DFT results

Formula & System & Functional & Remark & Result \\
\hline
low-density a-InGaZnO$_{4}$ containing one V_O, ρ = 5.53 g cm⁻³ & mean over 3 sites with 3 In + 1 Ga around the O site & HSE06 & a learned potential made the glass; not checked against measurements & lowest single-hop barrier (charge +2, the vacancy moves) 0.61 eV \\
O-vacancy defect in a-In-Ga-Zn-O of metal composition In:Ga:Zn = 1:2:1 (atomic) & mean over sites & DD-PBE0 & a learned potential made the glass; not checked against measurements & lowest single-hop barrier (charge +2, the vacancy moves) 0.60 eV \\
an O vacancy in amorphous In-Ga-Zn oxide (In:Ga:Zn = 1:3:2) & mean over sites & HSE06 & a learned potential made the glass; not checked against measurements & lowest single-hop barrier (charge +2, the vacancy moves) 0.64 eV \\
one H sitting in an O vacancy of amorphous Ga-Zn oxide having Ga:Zn = 1:2 & mean over sites & HISS & a learned potential made the glass; not checked against measurements & lowest single-hop barrier (charge +1, from H on metal to a hydroxyl) 1.59 eV; lowest single-hop barrier (charge +1, H moves among the metals) 1.99 eV \\
interstitial H$_{2}$ molecule in a-InGaZnO of composition In:Ga:Zn = 3:1:2 & mean over sites beside voids & DD-PBE0 & a learned potential made the glass; not checked against measurements & lowest single-hop barrier (charge 0, from H2 to one H on metal and a hydroxyl) 0.57 eV; lowest single-hop barrier (charge 0, H2 moves to another place) 0.95 eV \\
interstitial H in amorphous Ga2O3 & mean over sites & DD-PBE0 & a learned potential made the glass; not checked against measurements; in r2SCAN it would probably ionise first at some sites & lowest single-hop barrier (charge -1, H moves among the metals) 0.91 eV \\
(H$_{2}$)_i in a-InGaO (In:Ga = 1:1) & mean over sites beside voids & HSE06 (relaxed in HSE06) & a learned potential made the glass; not checked against measurements & lowest single-hop barrier (charge 0, from H2 to one H on metal and a hydroxyl) 0.53 eV; lowest single-hop barrier (charge 0, H2 moves to another place) 0.93 eV \\
O-vacancy defect in a-In-Ga-Zn-O of metal composition In:Ga:Zn = 5:1:6 (atomic) & mean over sites & r2SCAN & a learned potential made the glass; not checked against measurements & lowest single-hop barrier (charge +2, the vacancy moves) 0.50 eV \\
interstitial H in amorphous In-Ga-Zn oxide (In:Ga:Zn = 1:4:1) & mean over 6 sites with 1 Ga + 1 Zn around the site & HSE06 & a learned potential made the glass; not checked against measurements; in r2SCAN it would probably ionise first at some sites; a larger cell would probably lower r2SCAN's barrier at some sites & lowest single-hop barrier (charge -1, from H on metal to a hydroxyl) 1.43 eV \\
an interstitial H2 molecule in amorphous In-Zn oxide (In:Zn = 5:1) & mean over sites beside voids & HSE06 & a learned potential made the glass; not checked against measurements & lowest single-hop barrier (charge 0, from H2 to one H on metal and a hydroxyl) 0.71 eV; lowest single-hop barrier (charge 0, H2 moves to another place) 0.86 eV \\
hydrogen interstitial (H_i) in a-In-Ga-Zn-O with In:Ga:Zn = 3:2:1 & mean over sites & HSE06 & a learned potential made the glass; not checked against measurements & lowest single-hop barrier (charge +1, the proton moves to another O) 0.66 eV \\
interstitial H$_{2}$ molecule in a-InGaZnO of composition In:Ga:Zn = 1:1:4 & mean over sites beside voids & HSE06 (relaxed in HSE06) & a learned potential made the glass; not checked against measurements & lowest single-hop barrier (charge 0, from H2 to one H on metal and a hydroxyl) 0.40 eV; lowest single-hop barrier (charge 0, H2 moves to another place) 0.87 eV \\
O-vacancy defect in a-In-Ga-Zn-O of metal composition In:Ga:Zn = 1:1:2 (atomic) & mean over sites & r2SCAN & a learned potential made the glass; not checked against measurements & lowest single-hop barrier (charge +2, the vacancy moves) 0.67 eV \\
substitutional hydrogen on an oxygen site, H_O, in amorphous indium gallium zinc oxide (In:Ga:Zn = 5:1:3) & mean over sites & DD-PBE0 & a learned potential made the glass; not checked against measurements; in r2SCAN it would probably ionise first at some sites & lowest single-hop barrier (charge +1, H moves among the metals) 1.80 eV; lowest single-hop barrier (charge +1, from H on metal to a hydroxyl) 1.33 eV \\
V_O defect in amorphous Ga-Zn oxide, Ga/Zn = 5/1 & mean over sites & HISS & a learned potential made the glass; not checked against measurements; only 4 of 32 sites gave a value; in r2SCAN it would probably ionise first at some sites & lowest single-hop barrier (charge 0, the O about it rearrange, while its electrons stay on the same two metals) 1.38 eV \\
interstitial H in amorphous In-Zn oxide (In:Zn = 1:3) & mean over sites & HSE06 & a learned potential made the glass; not checked against measurements; only 7 of 28 sites gave a value; in r2SCAN it would probably ionise first at some sites; a larger cell would probably lower r2SCAN's barrier at most sites & lowest single-hop barrier (charge -1, from H on metal to a hydroxyl) 1.05 eV \\
H interstitial in amorphous In$_{2}$O$_{3}$ & mean over sites & HSE06 & a learned potential made the glass; not checked against measurements; in r2SCAN it would probably ionise first at some sites; a larger cell would probably lower r2SCAN's barrier at some sites & lowest single-hop barrier (charge -1, H moves among the metals) 0.76 eV \\
hydrogen interstitial (H_i) in a-In-Ga-Zn-O with In:Ga:Zn = 1:3:6 & mean over sites & HISS & a learned potential made the glass; not checked against measurements; only 16 of 32 sites gave a value; a larger cell would probably lower r2SCAN's barrier at some sites & lowest single-hop barrier (charge -1, from H on metal to a hydroxyl) 1.47 eV \\
substitutional hydrogen on an oxygen site, H_O, in amorphous indium gallium zinc oxide (In:Ga:Zn = 2:3:1) & mean over sites & HSE06 (relaxed in HSE06) & a learned potential made the glass; not checked against measurements; in r2SCAN it would probably ionise first at some sites & lowest single-hop barrier (charge +1, from H on metal to a hydroxyl) 1.31 eV; lowest single-hop barrier (charge +1, H moves among the metals) 1.27 eV \\
an O vacancy in amorphous In-Ga oxide (In:Ga = 1:5) & mean over sites & HSE06 (relaxed in HSE06) & a learned potential made the glass; not checked against measurements; only 12 of 32 sites gave a value; in r2SCAN it would probably ionise first at most sites; a larger cell would probably lower r2SCAN's barrier at most sites & lowest single-hop barrier (charge 0, the vacancy moves) 2.02 eV \\
hydrogen interstitial (H_i) in a-In-Ga-Zn-O with In:Ga:Zn = 3:1:1 & mean over 7 sites with 1 In + 1 Zn around the site & HSE06 & a learned potential made the glass; not checked against measurements; in r2SCAN it would probably ionise first at some sites & lowest single-hop barrier (charge -1, H moves among the metals) 0.67 eV \\
O-vacancy defect in a-In-Ga-Zn-O of metal composition In:Ga:Zn = 2:1:1 (atomic) & mean over 3 sites with 2 In + 1 Ga around the O site & HSE06 & a learned potential made the glass; not checked against measurements & lowest single-hop barrier (charge +2, the vacancy moves) 0.69 eV \\
a-In-Ga-O (In:Ga = 2:1) containing an H_i defect & mean over 7 sites with 1 In + 2 Ga around the hydroxyl's O & HSE06 & a learned potential made the glass; not checked against measurements & lowest single-hop barrier (charge +1, the proton moves to another O) 0.67 eV \\
a-Ga-Zn-O (Ga:Zn = 1:1) containing an H_i defect & mean over sites & HSE06 & a learned potential made the glass; not checked against measurements; in r2SCAN it would probably ionise first at some sites & lowest single-hop barrier (charge -1, H moves among the metals) 0.80 eV \\